Within HSE06, Pb6GeSn5 [P3m1] is found to have a computed band-gap energy of 0.0 eV.
W3MoS2Se6 [Pmm2] was studied in HSEsol, where its computed band-gap energy equals 1.2 eV.
Within revPBE0, InGa5N6 [P3m1] is found to have a computed band-gap energy of 2.6 eV.
Pb2ZnO2Cl2 [C2/m] was studied in HSE06, where its computed band-gap energy equals 3.5 eV.
Within r²SCAN, YPd2ZnGa2 [P-3m1] is found to have a computed band-gap energy of 0.0 eV.
SiGe7 [P-4m2] was studied in HSE06, where its computed band-gap energy equals 0.8 eV.
Within HSE06+D3(BJ), discandium carbide [P-3m1] is found to have a computed band-gap energy of 0.0 eV.
KNaC2N2 [Pmc2_1] was studied in r²SCAN, where its computed band-gap energy equals 6.3 eV.
In3Ga5P2As6 [R3m] (+1.6% biaxial strain in (0001), no Poisson relaxation) was studied in r²SCAN, where its computed band-gap energy equals 0.2 eV.
SnPb3Se2Te2 [Fmm2] was studied in HSE06, where its computed band-gap energy equals 0.4 eV.
Within TM, Zr3W [Pm-3n] is found to have a computed band-gap energy of 0.0 eV.
In experiments on VGa (phase not stated), the band gap is 0 eV (a metal, no gap). Within r2SCAN+rVV10+SOC, VGa [P21/m] is found to have a computed band-gap energy of 0.0 eV.